harmonic transition-state theory on rev-vdW-DF2 gives the reaction cyclo[CH(SiCl3)CHCHCHCH]* → cyclo[CH(SiCl2)CHCHCHCH]* + Cl* on Si-terminated HfSi(210) (axes b < c < a) (remark: this method missed its lab check on barriers) a log10 of the forward rate constant in s⁻¹ (200 °C) of 8.4, a log10 of the forward rate constant in s⁻¹ (300 °C) of 8.9, a log10 of the forward rate constant in s⁻¹ (400 °C) of 9.3, a log10 of the backward rate constant in s⁻¹ (300 °C, per site at unit coverages) of -9.4 and a log10 of the reaction probability per collision from the gas (300 °C) of 0.0.
harmonic transition-state theory on r2SCAN+rVV10//rev-vdW-DF2 predicts that the conversion of surface-bound CH3CH2I to surface-bound CH2CH2I and one H adatom on Ru(0001) with acac preadsorbed at an areal density of 2.5 nm⁻² (1.59 nm² cell, acac: acetylacetonate) (remark: the same calculation in rev-vdW-DF2 missed its lab check on clean surfaces' barriers; the barrier may be too high, as the path starts above the reactants' lowest state) has a log10 of the forward rate constant in s⁻¹ (200 °C) of -10.0, a log10 of the forward rate constant in s⁻¹ (300 °C) of -6.1, a log10 of the forward rate constant in s⁻¹ (400 °C) of -3.4 and a log10 of the reaction probability per collision from the gas (300 °C, if the layer doesn't block it) of -8.1.
harmonic transition-state theory on rev-vdW-DF2 gives the reaction Ni(CH2CHCH2)(Cp)* → Ni(cyclo[CCHCHCHCH])(CH2CHCH2)* + H* on Ni-terminated δ-Ni2Si(100) (axes b < a < c) precovered with 4.8 I per nm² (1.05 nm² cell) (remark: this method missed its lab check on clean surfaces' barriers; the layer rearranges into a higher form than its reference, and a lower one may exist; may be too fast, as any rise to the separated fragments isn't counted) a log10 of the forward rate constant in s⁻¹ (200 °C) of -2.3, a log10 of the forward rate constant in s⁻¹ (300 °C) of 0.2, a log10 of the forward rate constant in s⁻¹ (400 °C) of 1.9 and a log10 of the reaction probability per collision from the gas (300 °C, if the layer doesn't block it) of -10.6.
harmonic transition-state theory on RPBE//rev-vdW-DF2 predicts that the reaction Mo((CH3)3CN)2(N(CH3)2)2* → Mo((CH3)3CN)2(CH3NCH2)(N(CH3)2)* + H* on Si-terminated tetragonal MoSi2(112) precovered with 4.8 Cl per nm² (1.65 nm² cell) (remark: the surface itself rearranges; the layer rearranges into a higher form than its reference, and a lower one may exist; may be too fast, as any rise to the separated fragments isn't counted; the reactant is unbound in this method, so this means little) has a log10 of the forward rate constant in s⁻¹ (200 °C) of -20.2, a log10 of the forward rate constant in s⁻¹ (300 °C) of -14.8 and a log10 of the forward rate constant in s⁻¹ (400 °C) of -11.0.
harmonic transition-state theory on optB88-vdW//rev-vdW-DF2 gives the loss of one H atom from adsorbed HCHO to the Mo(110) surface, leaving HCO* and H*, at a C6H6 precoverage of 1.7 per nm² (1.75 nm² cell) (remark: the same calculation in rev-vdW-DF2 missed its lab check on clean surfaces' barriers) a log10 of the forward rate constant in s⁻¹ (200 °C) of 9.8, a log10 of the forward rate constant in s⁻¹ (300 °C) of 10.4, a log10 of the forward rate constant in s⁻¹ (400 °C) of 10.9 and a log10 of the backward rate constant in s⁻¹ (300 °C, per site at unit coverages) of 5.4.
harmonic transition-state theory on RPBE//rev-vdW-DF2 gives the reaction Ir(MeCp)(cod)* + O* → Ir(cod)* + cyclo[C(CH3)(O)CHCHCHCH]* on Ir(111) precovered with 7.4 O per nm² (1.61 nm² cell, cod: 1,5-cyclooctadiene) (remark: includes a transfer of charge that depends on the cell, and is probably overstated; the barrier may be too high, as the path starts above the reactants' lowest state; the path may rise further; only an estimate, as no saddle converged; may be too fast, as any rise to the separated fragments isn't counted) a log10 of the forward rate constant in s⁻¹ (200 °C, per site at unit coverages) of -20.9, a log10 of the forward rate constant in s⁻¹ (300 °C, per site at unit coverages) of -14.9 and a log10 of the forward rate constant in s⁻¹ (400 °C, per site at unit coverages) of -10.7.
harmonic transition-state theory on r2SCAN+rVV10//rev-vdW-DF2 predicts that the reaction SiH2I2* → SiHI2* + H* on Co/Si-terminated CoSi(100) precovered with 5.1 I per nm² (1.17 nm² cell) (remark: the same calculation in rev-vdW-DF2 missed its lab check on clean surfaces' barriers; it may split as it lands; the layer rearranges into a higher form than its reference, and a lower one may exist; the search may have missed a lower arrangement of the layer; the slab's lower magnetic state isn't used) has a log10 of the forward rate constant in s⁻¹ (200 °C) of 9.8, a log10 of the forward rate constant in s⁻¹ (300 °C) of 10.3 and a log10 of the forward rate constant in s⁻¹ (400 °C) of 10.7.
harmonic transition-state theory on RPBE//rev-vdW-DF2 gives the reaction Rh(MeCp)(chd)* → Rh(chd)* + (MeCp)* on Rh(111) precovered with 10.2 H per nm² (1.57 nm² cell, chd: 1,3-cyclohexadiene) (remark: the path may rise further; only an estimate, as no saddle converged; may be too fast, as any rise to the separated fragments isn't counted; the reactant is unbound in this method, so this means little) a log10 of the forward rate constant in s⁻¹ (200 °C) of 1.9, a log10 of the forward rate constant in s⁻¹ (300 °C) of 3.5 and a log10 of the forward rate constant in s⁻¹ (400 °C) of 4.7.
harmonic transition-state theory on optB88-vdW//rev-vdW-DF2 gives the dissociation step *CH3C(C)(CH2)NH2 → *CH3C(CH2)NH2 + *C on the (111) facet of Pt (remark: the same calculation in rev-vdW-DF2 missed its lab check on barriers) a log10 of the forward rate constant in s⁻¹ (200 °C) of 8.6, a log10 of the forward rate constant in s⁻¹ (300 °C) of 9.6, a log10 of the forward rate constant in s⁻¹ (400 °C) of 10.3 and a log10 of the backward rate constant in s⁻¹ (300 °C, per site at unit coverages) of 5.2.
harmonic transition-state theory on optB88-vdW//rev-vdW-DF2 gives the reaction Co(acac)3* → Co(acac)2* + acac* on Co(0001) (acac: acetylacetonate) (remark: the same calculation in rev-vdW-DF2 missed its lab check on barriers; close to its periodic image, so may depend on the cell's size; it probably has a faster way to split; no saddle, and the path may rise further) a log10 of the forward rate constant in s⁻¹ (200 °C) of 10.0, a log10 of the forward rate constant in s⁻¹ (300 °C) of 10.5, a log10 of the forward rate constant in s⁻¹ (400 °C) of 10.8, a log10 of the backward rate constant in s⁻¹ (300 °C, per site at unit coverages) of 8.1 and a log10 of the reaction probability per collision from the gas (300 °C) of 0.0.
harmonic transition-state theory on optB88-vdW//rev-vdW-DF2 gives the reaction Al(N(CH3)2)2(Me-amd)* → Al(N(CH3)2)(Me-amd)* + N(CH3)2* on Al/Cu-terminated η2-CuAl(001) (axes b < c < a) (Me-amd: N,N'-dimethylacetamidinate) (remark: the same calculation in rev-vdW-DF2 missed its lab check on barriers; the barrier may be too low, as DFT didn't follow the whole path) a log10 of the forward rate constant in s⁻¹ (200 °C) of 4.6, a log10 of the forward rate constant in s⁻¹ (300 °C) of 6.2, a log10 of the forward rate constant in s⁻¹ (400 °C) of 7.4, a log10 of the backward rate constant in s⁻¹ (300 °C, per site at unit coverages) of 4.6 and a log10 of the reaction probability per collision from the gas (300 °C) of 0.0.
harmonic transition-state theory on r2SCAN+rVV10//rev-vdW-DF2 gives the reaction CH2CHC* → CHCHC* + H* on Si/Ti-terminated Ti5Si3(0001) (remark: the same calculation in rev-vdW-DF2 missed its lab check on barriers; run without spin, with rev-vdW-DF2's change with spin added; the program warned about an electronic state) a log10 of the forward rate constant in s⁻¹ (200 °C) of 5.7, a log10 of the forward rate constant in s⁻¹ (300 °C) of 7.0, a log10 of the forward rate constant in s⁻¹ (400 °C) of 7.9 and a log10 of the backward rate constant in s⁻¹ (300 °C, per site at unit coverages) of -6.1.
harmonic transition-state theory on optB88-vdW//rev-vdW-DF2 predicts that the reaction Cu(dmap)2* → Cu(dmap)* + dmap* on Al-terminated θ-CuAl2(001) precovered with 16.4 H per nm² (1.83 nm² cell, dmap: 1-dimethylamino-2-propoxide) (remark: the same calculation in rev-vdW-DF2 missed its lab check on clean surfaces' barriers; the surface itself rearranges; a bond is so stretched that an adsorbate may be little more than its pieces; the layer rearranges into a higher form than its reference, and a lower one may exist; an adsorbed state may be short-lived; it may split as it lands; may include a further rebuilding of the surface; may be too fast, as any rise to the separated fragments isn't counted) has a log10 of the forward rate constant in s⁻¹ (200 °C) of 13.0, a log10 of the forward rate constant in s⁻¹ (300 °C) of 13.0 and a log10 of the forward rate constant in s⁻¹ (400 °C) of 13.0.
harmonic transition-state theory on RPBE//rev-vdW-DF2 gives Mo(NH3)(CO)4* → Mo(CO)4* + NH3* on the Mo/N-terminated β-Mo2N(001) surface (remark: only an estimate, as no saddle converged) a log10 of the forward rate constant in s⁻¹ (200 °C) of 7.9, a log10 of the forward rate constant in s⁻¹ (300 °C) of 8.7 and a log10 of the forward rate constant in s⁻¹ (400 °C) of 9.4.
harmonic transition-state theory on r2SCAN+rVV10//rev-vdW-DF2 predicts that the reaction SiCl4* → SiCl3* + Cl* on Si-terminated CoSi2(111) precovered with 1.8 PF3 per nm² (1.12 nm² cell) (remark: the same calculation in rev-vdW-DF2 missed its lab check on clean surfaces' barriers; may be too fast, as any rise to the separated fragments isn't counted) has a log10 of the forward rate constant in s⁻¹ (200 °C) of -1.9, a log10 of the forward rate constant in s⁻¹ (300 °C) of 0.6, a log10 of the forward rate constant in s⁻¹ (400 °C) of 2.4 and a log10 of the reaction probability per collision from the gas (300 °C, if the layer doesn't block it) of -11.0.
harmonic transition-state theory on RPBE//rev-vdW-DF2 gives the loss of one H atom from adsorbed CH2CH to the Hf/N-terminated HfN(100) surface, leaving CH2C* and H* a log10 of the forward rate constant in s⁻¹ (200 °C) of -1.6, a log10 of the forward rate constant in s⁻¹ (300 °C) of 0.8, a log10 of the forward rate constant in s⁻¹ (400 °C) of 2.5 and a log10 of the backward rate constant in s⁻¹ (300 °C, per site at unit coverages) of 5.0.
harmonic transition-state theory on r2SCAN+rVV10//rev-vdW-DF2 predicts that the CN–H bond-breaking step HCN* → CN* + H* on Al-terminated D023-ZrAl3(110) (remark: the same calculation in rev-vdW-DF2 missed its lab check on barriers) has a log10 of the forward rate constant in s⁻¹ (200 °C) of 2.5, a log10 of the forward rate constant in s⁻¹ (300 °C) of 4.4, a log10 of the forward rate constant in s⁻¹ (400 °C) of 5.8, a log10 of the backward rate constant in s⁻¹ (300 °C, per site at unit coverages) of 4.6 and a log10 of the reaction probability per collision from the gas (300 °C) of 0.0.
harmonic transition-state theory on rev-vdW-DF2 gives the elementary step Al(N(CH3)2)3(ads) → Al(N(CH3)2)2(ads) + N(CH3)2(ads) on Cl-precovered RuAl(100) (Al termination, 5.0 Cl nm⁻²) (1.61 nm² cell) (remark: this method missed its lab check on clean surfaces' barriers; the layer rearranges into a higher form than its reference, and a lower one may exist; may be too fast, as any rise to the separated fragments isn't counted) a log10 of the forward rate constant in s⁻¹ (200 °C) of -2.6, a log10 of the forward rate constant in s⁻¹ (300 °C) of 0.1 and a log10 of the forward rate constant in s⁻¹ (400 °C) of 2.0.
harmonic transition-state theory on RPBE//rev-vdW-DF2 gives Ta(CH3O)4(NH2)* → Ta(CH3O)4* + NH2* on the N-terminated ε-TaN(10-11) surface (remark: a bond is so stretched that an adsorbate may be little more than its pieces) a log10 of the forward rate constant in s⁻¹ (200 °C) of 7.1, a log10 of the forward rate constant in s⁻¹ (300 °C) of 8.2 and a log10 of the forward rate constant in s⁻¹ (400 °C) of 9.0.
harmonic transition-state theory on r2SCAN+rVV10//rev-vdW-DF2 gives the reaction cyclo[C(CHC)CCHCHCH]* → cyclo[CCCHCHCH]* + CHC* on Al-terminated Ni2Al3(10-11) (remark: the same calculation in rev-vdW-DF2 missed its lab check on barriers) a log10 of the forward rate constant in s⁻¹ (200 °C) of -3.6, a log10 of the forward rate constant in s⁻¹ (300 °C) of -0.7, a log10 of the forward rate constant in s⁻¹ (400 °C) of 1.3 and a log10 of the backward rate constant in s⁻¹ (300 °C, per site at unit coverages) of -1.3.
harmonic transition-state theory on r2SCAN+rVV10//rev-vdW-DF2 gives SiCl2I2(ads) → SiCl2I(ads) + I(ads) on Si-terminated Mo5Si3(110) (remark: the same calculation in rev-vdW-DF2 missed its lab check on barriers; DFT didn't follow the whole path) a log10 of the forward rate constant in s⁻¹ (200 °C) of 10.1, a log10 of the forward rate constant in s⁻¹ (300 °C) of 10.5, a log10 of the forward rate constant in s⁻¹ (400 °C) of 10.8, a log10 of the backward rate constant in s⁻¹ (300 °C, per site at unit coverages) of -4.5 and a log10 of the reaction probability per collision from the gas (300 °C) of -0.5.
harmonic transition-state theory on r2SCAN+rVV10//rev-vdW-DF2 predicts that the reaction [CH3][N]1[Si]2[N]([CH3])[C]12[CH3]* → cyclo[C(CH3)N(CH3)SiN(CH3)]* on Ni/Si-terminated NiSi(010) (axes b < a < c) (remark: the same calculation in rev-vdW-DF2 missed its lab check on barriers; further bonds break past the saddle) has a log10 of the forward rate constant in s⁻¹ (200 °C) of 8.7, a log10 of the forward rate constant in s⁻¹ (300 °C) of 9.3, a log10 of the forward rate constant in s⁻¹ (400 °C) of 9.7 and a log10 of the backward rate constant in s⁻¹ (300 °C) of 12.0.
harmonic transition-state theory on optB88-vdW//rev-vdW-DF2 predicts that surface Ni(PF3)4 splitting into Ni(PF3)3 and PF3, all adsorbed, on Al/Ni-terminated NiAl(110) precovered with 4.9 C2H5 per nm² (1.64 nm² cell) (remark: the same calculation in rev-vdW-DF2 missed its lab check on clean surfaces' barriers; no saddle was found on the path; may be too fast, as any rise to the separated fragments isn't counted) has a log10 of the forward rate constant in s⁻¹ (200 °C) of 0.8, a log10 of the forward rate constant in s⁻¹ (300 °C) of 3.4, a log10 of the forward rate constant in s⁻¹ (400 °C) of 5.2 and a log10 of the reaction probability per collision from the gas (300 °C, if the layer doesn't block it) of -7.9.
harmonic transition-state theory on r2SCAN+rVV10//rev-vdW-DF2 gives the reaction W(CH3)6* → W(CH2)(CH3)5* + H* on Si-terminated tetragonal WSi2(112) precovered with 7.2 H per nm² (1.24 nm² cell) (remark: the same calculation in rev-vdW-DF2 missed its lab check on clean surfaces' barriers; only an estimate, as no saddle converged; may be too fast, as any rise to the separated fragments isn't counted) a log10 of the forward rate constant in s⁻¹ (200 °C) of 4.6, a log10 of the forward rate constant in s⁻¹ (300 °C) of 5.9 and a log10 of the forward rate constant in s⁻¹ (400 °C) of 6.7.
harmonic transition-state theory on RPBE//rev-vdW-DF2 predicts that MoCl4* + Si* → MoCl3* + SiCl* on Si-terminated Mo3Si(110) with a Si precoverage of 8.9 per nm² (1.35 nm² cell) (remark: may be too fast, as any rise to the separated fragments isn't counted) has a log10 of the forward rate constant in s⁻¹ (200 °C, per site at unit coverages) of 6.4, a log10 of the forward rate constant in s⁻¹ (300 °C, per site at unit coverages) of 7.6 and a log10 of the forward rate constant in s⁻¹ (400 °C, per site at unit coverages) of 8.4.
harmonic transition-state theory on r2SCAN+rVV10//rev-vdW-DF2 gives the dissociation of adsorbed CHCHCHCHCHCH into adsorbed CHCHCHCHCCH and H on W(110) (remark: the same calculation in rev-vdW-DF2 missed its lab check on barriers) a log10 of the forward rate constant in s⁻¹ (200 °C) of 12.2, a log10 of the forward rate constant in s⁻¹ (300 °C) of 12.3, a log10 of the forward rate constant in s⁻¹ (400 °C) of 12.4 and a log10 of the backward rate constant in s⁻¹ (300 °C, per site at unit coverages) of 2.1.
harmonic transition-state theory on r2SCAN+rVV10//rev-vdW-DF2 predicts that the dissociation of Si2Cl6* into SiCl2SiCl3* and Cl* on the Si-terminated C54 TiSi2(111) surface precovered with 5.1 I atoms/nm² (1.36 nm² cell) (remark: the same calculation in rev-vdW-DF2 missed its lab check on clean surfaces' barriers; the layer rearranges into a higher form than its reference, and a lower one may exist; only an estimate, as no saddle converged; may be too fast, as any rise to the separated fragments isn't counted) has a log10 of the forward rate constant in s⁻¹ (200 °C) of -15.1, a log10 of the forward rate constant in s⁻¹ (300 °C) of -10.4, a log10 of the forward rate constant in s⁻¹ (400 °C) of -7.0 and a log10 of the reaction probability per collision from the gas (300 °C, if the layer doesn't block it) of -23.2.